| formula | space group | system | experiment | functional | remark | result |
|---|---|---|---|---|---|---|
| InGa2N3 | Cmc21 | Al_In, site fraction 1/4 | - | LAK | doubtful: it includes the strain energy of another functional's geometry | substitution energy -2.62 eV |
| niobium arsenide(110) | I41md | thickness t = 8.5 Å | - | optB88-vdW | - | work function 4.25 eV |
| cubic diamond (carbon) | - | (111) facet, slab thickness 8.2 Å, H-passivated | bulk C (diamond, Fd-3m): band gap 5.5 eV (300 K) | HSE06@PBE | - | calculated energy gap 3.57 eV |
| C11b Hf2Cu | - | neutral V_Cu, 27-site supercell | - | r2SCAN meta-GGA | - | mean radial shift ⟨Δr⟩ of the defect's first neighbours (negative if inward) 0.017 Å; maximum change in position of a host atom 0.110 Å |